DFT results

Crystal  System  Theory  Remark  Result
amorphous gallium zinc oxide with an atomic Ga:Zn ratio of 2:1  Zn atom (bonded to 4 O; 2.40 Å from the defect) at interstitial H (charge -1; as H on metal; nearest metals Zn at 1.6 Å, Zn at 1.7 Å, Zn at 2.4 Å, Zn at 2.8 Å and Ga at 3.5 Å)  r2SCAN  not checked against measurements; a learned potential made the glass; usually not the lowest form at this charge; includes a lasting rearrangement of the glass; without the cell's charged background, about 0.2 eV higher per unit of positive charge; with the core hole its sign may differ  initial-state Zn 1s binding-energy shift (relative to its element's mean in the defect-free film) -0.24 eV; initial-state Zn 1s binding-energy shift (relative to the same atom without the defect) 0.01 eV
InGaZnO4 quenched into the amorphous state at 270 K ps⁻¹  Zn atom (bonded to 4 O; 3.87 Å from the defect) at an O vacancy holding one H (charge -1; as H on metal; the missing O was bonded to 1 In, 1 Ga and 2 Zn; nearest metals Zn at 1.8 Å, In at 2.0 Å, Ga at 2.2 Å, Zn at 2.3 Å and In at 3.4 Å)  r2SCAN  not checked against measurements; a learned potential made the glass; it may ionize in a larger cell; metals trap two of the electrons, and in HSE06 such forms are almost never as stable as charge +1; includes a lasting rearrangement of the glass; without the cell's charged background, about 0.2 eV higher per unit of positive charge; with the core hole its sign may differ  initial-state Zn 1s binding-energy shift (relative to its element's mean in the defect-free film) -0.51 eV; initial-state Zn 1s binding-energy shift (relative to the same atom without the defect) -0.06 eV
SiFCH3* fragmentation step giving CH3* + SiF* on an Mo(110) slab  -  harmonic transition-state theory on rev-vdW-DF2  this method missed its lab check on barriers  log10 of the forward rate constant in s⁻¹ (200 °C) 9.9; log10 of the forward rate constant in s⁻¹ (300 °C) 10.4; log10 of the forward rate constant in s⁻¹ (400 °C) 10.8; log10 of the backward rate constant in s⁻¹ (300 °C, per site at unit coverages) 3.6
initially bare Ir(111), after adsorbing 1.3 I per nm²  removal of one surface atom as Ir(g), 0.76 nm² cell  RPBE//r2SCAN+rVV10  not checked against measurements; an upper bound  removal energy (at the easiest site found, with any ligands taken from the surface) 7.73 eV